Formula & Space group & Theory & Result \\
\hline
TaCr2Ba4S9 & P321 & r²SCAN & average Bader volume of Ba 26.2 Å3; average Bader volume of Cr 9.6 Å3; average Bader volume of Ta 14.3 Å3; average Bader volume of S 27.6 Å3 \\
ordered LaGa0.5Al0.5 & P4/mmm & r²SCAN & average Bader volume of La 25.1 Å3; average Bader volume of Ga 28.9 Å3; average Bader volume of Al 30.0 Å3 \\
Ti2PTe & R3m & r²SCAN & average Bader volume of Ti 10.8 Å3; average Bader volume of P 22.3 Å3; average Bader volume of Te 29.8 Å3 \\
PuLi5O6 & C2/m & r2SCAN+U & average Bader volume of Li 3.0 Å3; average Bader volume of Pu 12.6 Å3; average Bader volume of O 14.2 Å3 \\